Simulation summary

compound	space group	system	method	result	experiment
TaW3MoN5	P3m1, no. 156	P replacing N (site 1 of 5), 1 out of 20	GAM	average DOS within approximately ±0.4 eV of the Fermi level 0.456 states/eV per atom	-
orthorhombic CaTiO3	-	-	PBEsol	ΔHf -3.28 eV atom⁻¹	formation enthalpy = -1661 kJ/mol (perovskite, 298.15 K)